Formula & Case & Functional & Remark & Molecular adsorption energy (negative if bound) [eV] \\
\hline
methylated amorphous SiO2 (a model of SiOCH), with 2.8 Si-CH3 and 1.4 OH per nm² & TiBr4 adsorbed, 1.45 nm² cell & ωB97M-V//r²SCAN+rVV10 & not checked against measurements; one patch of a glass that a learned potential made; the slab may have a lower form & -0.63 \\